| compound | symmetry | case | method | remark | ΔEf [eV] |
|---|---|---|---|---|---|
| MoTiW2S8 | Pmm2 | H(i)^0 center, 24-atom cell, from the pure elements | rVV10 | - | -0.03 |
| Zn2Cd4Se5Te | Cm | H(i)^0 center, 36-atom cell, from the pure elements | SevenNet-l3i5 (machine-learned potential) | - | 0.92 |
| AuNi4Yb | F-43m | V(Yb)^0 center, 24-atom cell, from the pure elements | MACE-MPA-0 (machine-learned potential) | - | 3.92 |
| SnSi5CGe5 | Pmm2 | V(Sn)^0 center, 48-atom cell, from the pure elements | PET-MAD-S 1.6 (machine-learned potential) | - | 0.27 |
| Cu2CsCl2I | P2_1/m | I(i)^0 center, 24-atom cell, from the pure elements | N12 | doubtful: it includes the strain energy of another functional's geometry | 1.70 |
| ZnPt2Sc | I4/mmm | Pt(Zn)^0 center, 32-atom cell, from the pure elements | PBEsol | - | -0.16 |
| AlCuAgSc | F-43m | Ag(Al)^0 center, 32-atom cell, from the pure elements | LAK | doubtful: it includes the strain energy of another functional's geometry | 1.16 |
| Sc2YN | R-3m | Y(Sc)^0 center, 36-atom cell, from the pure elements | PET-OMAD-S (machine-learned potential) | - | 0.34 |
| ScFe4Ga | F-43m | neutral Fe vacancy, 24-atom cell, from the pure elements | r2SCAN | - | 1.31 |
| In3PAs2 | Cm | neutral In vacancy (site 5 of 6), 36-atom cell, from the pure elements | r2SCAN | doubtful | 4.00 |
| Pb7S3SeTe3 | Cm | V(Pb)^0 center (site 6 of 7), 42-atom cell, from the pure elements | r2SCAN | doubtful | 2.39 |
| AlNiPdHf | P6_3mc | V(Ni)^0 center, 32-atom cell, from the pure elements | PBEsol | - | 2.14 |
| BaCuP2O7 | P-1 | neutral O vacancy (site 6 of 7), 44-atom cell, from the pure elements | HSE06 | - | 4.51 |
| filled skutterudite Fe4CeAs12 | - | V(Fe)^0 center, 34-atom cell, from the pure elements | PBEsol | - | 3.40 |
| Al5Rh6Hf | C2/m | Hf(Al)^0 center (site 2 of 3), 36-atom cell, from the pure elements | PET-OMat-S (machine-learned potential) | - | 0.64 |
| Ti4GeSb7 | Pm | V(Ti)^0 center (site 4 of 4), 24-atom cell, from the pure elements | HSE06 | doubtful: it includes the strain energy of another functional's geometry | 2.53 |
| NbTa3Hf3C7 | P1 | V(Ta)^0 center (site 3 of 3), 28-atom cell, from the pure elements | HSE06 | doubtful: it includes the strain energy of another functional's geometry | 6.62 |
| In4Pd3Pt | R-3m | V(Pd)^0 center (8-fold site), 32-atom cell, from the pure elements | PBEsol | - | 1.07 |
| TiBaF5 | C2/c | V(F)^0 center (site 2 of 3), 42-atom cell, from the pure elements | r2SCAN | - | 6.25 |
| InCaO2Cl | C2/m | V(In)^0 center, 30-atom cell, from the pure elements | PBEsol | - | 8.56 |
| PtPd3Bi8 | R-3 | neutral Bi-on-Pd antisite, 24-atom cell, from the pure elements | HSE06 | doubtful: it includes the strain energy of another functional's geometry | 1.72 |
| Ga2InTe4 | I-4 | V(Te)^0 center, 35-atom cell, from the pure elements | AM05 | doubtful: it includes the strain energy of another functional's geometry | -0.67 |
| Sn3Cu2AuNi6 | I4/mmm | H(i)^0 center, 24-atom cell, from the pure elements | HSE06 | doubtful: it includes the strain energy of another functional's geometry | 0.49 |
| Al3Nb2Hf4C3 | C2/c | V(C)^0 center (site 2 of 2), 24-atom cell, from the pure elements | HSE06 | doubtful: it includes the strain energy of another functional's geometry | 3.43 |
| Ir5WTi6 | Cmmm | V(Ir)^0 center (site 1 of 3), 36-atom cell, from the pure elements | vdW-DF2 | doubtful: it includes the strain energy of another functional's geometry | 1.19 |
| InKCs2Br4 | P2/m | Cs(K)^0 center, 32-atom cell, from the pure elements | HSE06 | doubtful: it includes the strain energy of another functional's geometry | 0.14 |
| In2Al2N3As | Pm | neutral Al-on-In antisite (site 2 of 4), 32-atom cell, from the pure elements | HSE06 | doubtful: it includes the strain energy of another functional's geometry | -2.07 |
| Au15Pt | P-6m2 | V(Au)^0 center (site 5 of 5), 32-atom cell, Pt-rich | PET-OMat-S (machine-learned potential) | - | 0.40 |
| Rh6MgSiAs3 | P-6m2 | Mg(As)^0 center, 33-atom cell, from the pure elements | SG4 | doubtful: it includes the strain energy of another functional's geometry | 1.24 |
| W2Ti2N3 | I4/mmm | V(W)^0 center, 35-atom cell, from the pure elements | r2SCAN | - | 0.61 |
| Zn8S5Se3 | R3m | V(Zn)^0 center (site 8 of 8), 48-atom cell, from the pure elements | r2SCAN+D4 | doubtful: it includes the strain energy of another functional's geometry | 4.39 |
| InPtCoHf | R3m | V(Co)^0 center, 32-atom cell, from the pure elements | PBEsol | - | -0.31 |